Computed values

According to PBEsol on r²SCAN geometries, one impact of a neutral 25 eV Ar atom on Cl/Si(100)-(2×1) (two Cl per dimer, one on each atom) (normal incidence, aim point 0.1 Å from the highest-lying Si, line–atom distances 0.75 Å (Cl, 1.9 Å above top) and 0.10 Å (Si, at top), 0 K slab) (remark: not checked against measurements; a longer run might end differently; one trajectory, not a mean; too near zero to tell its sign) has a post-impact energy of the relaxed slab and all species leaving it, kinetic energy excluded, with respect to the original slab and the isolated projectile of 0.00 eV.